HgBaKSb (P-43m) was studied in N12-SX (remark: doubtful: it includes the strain energy of another functional's geometry), where its energy relative to the F-43m order equals 3.736 meV/atom.
FeRhMnHf (P-42m) was studied in r2SCAN meta-GGA (remark: doubtful: it includes the strain energy of another functional's geometry), where its energy relative to the F-43m order equals 15.59 meV/atom.
Within PET-OMat-S (machine-learned potential), NiDySb (P42/mmc) is found to have an energy relative to the F-43m order of 419.7 meV/atom.
BaSrCaFeO6 (P4/nmm) was studied in HSE06 hybrid DFT (remark: doubtful: it includes the strain energy of another functional's geometry), where its energy relative to the F-43m order equals -7.751 meV/atom.
Within HSE12, SnRbCsI6 (P4/nmm) (remark: doubtful: it includes the strain energy of another functional's geometry) is found to have an energy relative to the F-43m order of -0.837 meV/atom.
Within optB88-vdW, GaAlSc6O (P42/mmc) (remark: doubtful: it includes the strain energy of another functional's geometry) is found to have an energy relative to the F-43m order of 0.071 meV/atom.
AlAgPdHf (P-42m) was studied in optB86b-vdW (remark: doubtful: it includes the strain energy of another functional's geometry), where its energy relative to the F-43m order equals 1.983 meV/atom.
Within PET-OMat-S (machine-learned potential), GaNiCoTa (P42/mmc) is found to have an energy relative to the F-43m order of -9.487 meV/atom.
AlZnAgPd (P-43m) was studied in HSE06 hybrid DFT (remark: doubtful: it includes the strain energy of another functional's geometry), where its energy relative to the F-43m order equals -11.78 meV/atom.
Within mBEEF, RhLuNaSb (P-42m) (remark: doubtful: it includes the strain energy of another functional's geometry) is found to have an energy relative to the F-43m order of 183.3 meV/atom.
Within HSE06 hybrid DFT, ZrIrAs (P42/mmc) (remark: doubtful: it includes the strain energy of another functional's geometry) is found to have an energy relative to the F-43m order of 453.1 meV/atom.
Within r²SCAN-L, AlIrZrBe (P-42m) (remark: doubtful: it includes the strain energy of another functional's geometry) is found to have an energy relative to the F-43m order of 108.5 meV/atom.